First-principles data

La2CuAu (Amm2, #38), lattice parameters set to La2PtAu values; DFT-PBEsol; ρ(300 K) 65.0 μΩ-cm
niobium diphosphide (Immm, #71); DFT-PBEsol (remark: doubtful); ρ(300 K) 61.3 μΩ-cm
WIr2Si2 (P-3m1, #164); DFT-PBEsol; ρ(300 K) 34.6 μΩ-cm
TiNb2WN4 (Pmm2, #25); DFT-r2SCAN; ρ(300 K) 29.8 μΩ-cm